Calculations on the vacancy–vacancy complex (VSi–VGe) in zinc-blende SiGe (F-43m) (an ordered alloy, charge -1, spin 1/2, about C1 symmetry, nucleus: Ge with 3 Si at 2.41 to 2.49 Å, 3.61 Å from the atom with the most spin) with r²SCAN on HSE06 geometries (remark: the ground state is unsure; sensitive to the k-mesh) yield a N↑ − N↓ in the atom's Voronoi cell of 0.186 electrons.

Calculations on an O monovacancy (VO) in m-HfO<sub>2</sub> (charge +1, spin 1/2, on the O site with 3 Hf at a mean 2.08 Å, about C1 symmetry, nucleus: Hf with 6 O at 2.03 to 2.22 Å, 3.44 Å from the atom with the most spin) with DD-PBE0 on HSE06 geometries yield a N↑ − N↓ in the atom's Voronoi cell of 0.186 electrons.

Calculations on interstitial H next to interstitial H in HfSiO4 (I41/amd) (charge -1, spin 1/2, about C2 symmetry, nucleus: Si with 2 H at 1.58 Å and 4 O at 1.70 to 1.74 Å, 1.58 Å from the atom with the most spin) with DFT-HSE06 (remark: this charge is never the stable one) yield a N↑ − N↓ in the atom's Voronoi cell of 0.056 electrons, a s-orbital spin population in the atom's PAW sphere of -0.002 electrons, a PAW-sphere p spin population of the atom of 0.031 electrons and a N<sub>d</sub>↑ − N<sub>d</sub>↓ in the atom's PAW sphere of 0.038 electrons.

Calculations on the Zn–N complex (ZnSi–NSi) in Si (charge 0, spin 1/2, about Cs symmetry, nucleus: Si with 4 Si at 2.36 to 2.38 Å, 2.36 Å from the atom with the most spin, mean of 2 alike) with DFT-HSE06 yield a N↑ − N↓ in the atom's Voronoi cell of 0.047 electrons, a s-orbital spin population in the atom's PAW sphere of 0.002 electrons, a PAW-sphere p spin population of the atom of 0.017 electrons and a N<sub>d</sub>↑ − N<sub>d</sub>↓ in the atom's PAW sphere of 0.003 electrons.

With DFT-HSE06, we obtain for B on C's site in 4H-SiC (P63mc) (4H polytype, charge 0, spin 1/2, on the quasi-cubic site of C, about C1 symmetry, nucleus: Si with 3 C at 1.89 to 1.90 Å and 1 B at 1.92 Å, 1.92 Å from the atom with the most spin, mean of 2 alike) a N↑ − N↓ in the atom's Voronoi cell of 0.002 electrons, a s-orbital spin population in the atom's PAW sphere of -0.002 electrons, a PAW-sphere p spin population of the atom of -0.005 electrons and a N<sub>d</sub>↑ − N<sub>d</sub>↓ in the atom's PAW sphere of 0.006 electrons.

Calculations on a C substitutional on Si (CSi) in β-Si<sub>3</sub>N<sub>4</sub> (charge +1, spin 1/2, about Cs symmetry, nucleus: Si with 4 N at 1.73 to 1.75 Å, 3.35 Å from the atom with the most spin, mean of 2 alike) with PBEsol on HSE06 geometries yield a N↑ − N↓ in the atom's Voronoi cell of 0.002 electrons.

Calculations on the F–Ge complex (F<sub>i</sub>–Ge<sub>Si</sub>) in alpha-quartz SiO<sub>2</sub> (P3<sub>2</sub>21) (charge 0, spin 1/2, about C1 symmetry, nucleus: Si with 4 O at 1.60 to 1.63 Å, 2.93 Å from the atom with the most spin) with r²SCAN on HSE06 geometries (remark: HSE06, which gave the structure, may spread the hole too far) yield a N↑ − N↓ in the atom's Voronoi cell of -0.001 electrons.

With DFT-HSE06, we obtain for a vacancy of O next to a vacancy of Zr in monoclinic ZrO2 (P21/c) (charge -3, spin 1/2, on the O site with 3 Zr at a mean 2.09 Å, about C1 symmetry, nucleus: Zr with 6 O at 2.05 to 2.27 Å, 3.43 Å from the atom with the most spin) a N↑ − N↓ in the atom's Voronoi cell of 0.286 electrons, a s-orbital spin population in the atom's PAW sphere of 0.026 electrons, a PAW-sphere p spin population of the atom of 0.006 electrons, a N<sub>d</sub>↑ − N<sub>d</sub>↓ in the atom's PAW sphere of 0.129 electrons and a f-orbital spin population in the atom's PAW sphere of 0.001 electrons.